Computed values

Compound & Symmetry & Method & Rigidity modulus [GPa] & Elastic modulus [GPa] & Poisson's coefficient ν & Density ρ [g cm⁻³] & Bulk modulus [GPa] & AU \\
\hline
CaTaVIr₂ & I-4m2, #119 & r²SCAN & 53.6 & 145 & 0.35 & 11.2 & 160 & 0.05 \\
CaLaIn & P63/mmc & r²SCAN & 26.5 & 65.2 & 0.23 & 5.05 & 39.9 & 0.29 \\
Y₃Pd₄P₄ & Immm, #71 & r²SCAN & 33.0 & 89.4 & 0.36 & 7.09 & 76.5 & 23 \\
Ba₅Bi₂P & C2/c, #15 & r²SCAN+rVV10 & 11.8 & 30.5 & 0.30 & 5.40 & 25.0 & 1.4 \\
V3WAl2C2 & P3m1 & r²SCAN & 138 & 336 & 0.21 & 7.06 & 196 & 0.14 \\
LaRhAgGa₂ & P4/nmm, #129 & r²SCAN & 32.7 & 88.1 & 0.35 & 8.11 & 95.0 & 0.23 \\
Ca₃YZr₂As₆ & C2/m, #12 & r²SCAN & 42.1 & 106 & 0.25 & 4.86 & 71.3 & 0.90 \\
Ca₂ScO₃ & Immm, #71 & r²SCAN & 95.8 & 234 & 0.22 & 3.79 & 138 & 0.07 \\